When KAs4O6Br (P6/mmm) is calculated with r²SCAN+rVV10 (remark: without LO-TO splitting), the highest phonon wavenumber at q = 0 (without LO–TO splitting) is 811 1/cm.
When HfAg2BaF8 (P2/m) is calculated with r2SCAN (remark: has imaginary modes; without LO-TO splitting), the highest phonon wavenumber at q = 0 (without LO–TO splitting) is 574 1/cm.
We ran r2SCAN on L12 Ir3Sc (Pm-3m) (remark: without LO-TO splitting) and found that its highest phonon wavenumber at q = 0 (without LO–TO splitting) is 259 1/cm.
When CoCs2O3 (Cmce) is calculated with r²SCAN+U (remark: without LO-TO splitting), the highest phonon wavenumber at q = 0 (without LO–TO splitting) is 717 1/cm.
We ran r²SCAN+U on MnSrF6 (Fm-3m) (remark: has imaginary modes; without LO-TO splitting) and found that its highest phonon wavenumber at q = 0 (without LO–TO splitting) is 645 1/cm.
We ran r²SCAN+U on V3NiZn2O8 (C2) (remark: without LO-TO splitting) and found that its highest phonon wavenumber at q = 0 (without LO–TO splitting) is 690 1/cm.
We ran r2SCAN on potassium tetrafluoroscandate (KScF4) (C2/m) (remark: without LO-TO splitting) and found that its highest phonon wavenumber at q = 0 (without LO–TO splitting) is 607 1/cm.
We ran r²SCAN+rVV10 on Al2Mg2S5 (P-3m1) (remark: without LO-TO splitting) and found that its highest phonon wavenumber at q = 0 (without LO–TO splitting) is 595 1/cm.